{"formula": "Co2C", "sg": "Pnnm", "xc": "r2SCAN", "net moment [μB/atom]": 0.00}
{"formula": "Li4Cr3F12", "sg": "P-1", "xc": "r2SCAN+U", "remark": "the magnetic order is undecided", "largest atomic moment [μB]": 3.16, "magnetisation [T]": 0.60, "lead of parallel spins over the best other order [meV per magnetic atom]": 0.0}